DFT results

We ran PBE+D3(BJ) on Sn2Se3Te [Pmn21] and found that its formation energy per atom is -0.2 eV atom⁻¹.
We ran r2SCAN meta-GGA on AuCu3-type In3Y [#221] and found that its formation energy per atom is -0.5 eV atom⁻¹.
When La2FeAlO6 [P4/mmm] is calculated with DFT (PBE), the formation energy per atom is -2.8 eV atom⁻¹.
When Al4N3P [#187] is calculated with DFT-LDA (remark: doubtful: it relaxed to a cell whose proportions differ from the given one's by over 8%), the formation energy per atom is -0.4 eV atom⁻¹.